{"formula": "tetragonal YBi₂O₄Se", "sg": "P4/mmm, no. 123", "xc": "DFT (r2SCAN)", "number of 2p electrons per oxygen atom in filled states": 5.0, "normalized first moment of the occupied O 2p projected density of states about EF [eV]": -2.70, "number of 4p electrons per selenium atom in filled states": 4.6, "normalized first moment of the occupied Se 4p projected density of states about EF [eV]": -1.11}
{"formula": "orthorhombic Hf₃CrB₇", "sg": "Cmcm, no. 63", "xc": "DFT (r2SCAN)", "number of 5d electrons per hafnium atom in filled states": 3.0, "normalized first moment of the occupied Hf 5d projected density of states about EF [eV]": -3.89, "number of 3d electrons per chromium atom in filled states": 5.1, "normalized first moment of the occupied Cr 3d projected density of states about EF [eV]": -2.90, "number of 2p electrons per boron atom in filled states": 2.5, "normalized first moment of the occupied B 2p projected density of states about EF [eV]": -5.21}
{"formula": "cubic ReGa₄", "sg": "Im-3m, no. 229", "xc": "DFT (r2SCAN)", "number of 5d electrons per rhenium atom in filled states": 6.2, "normalized first moment of the occupied Re 5d projected density of states about EF [eV]": -3.68, "number of 4s electrons per gallium atom in filled states": 1.1, "normalized first moment of the occupied Ga 4s projected density of states about EF [eV]": -7.27, "number of 4p electrons per gallium atom in filled states": 1.9, "normalized first moment of the occupied Ga 4p projected density of states about EF [eV]": -4.40}
{"formula": "rhombohedral Mg₈InBi₆", "sg": "R-3, no. 148", "xc": "r²SCAN+rVV10", "number of 5s electrons per indium atom in filled states": 1.5, "normalized first moment of the occupied In 5s projected density of states about EF [eV]": -4.29, "number of 5p electrons per indium atom in filled states": 1.6, "number of 6s electrons per bismuth atom in filled states": 1.8, "normalized first moment of the occupied Bi 6s projected density of states about EF [eV]": -10.75, "number of 6p electrons per bismuth atom in filled states": 4.6}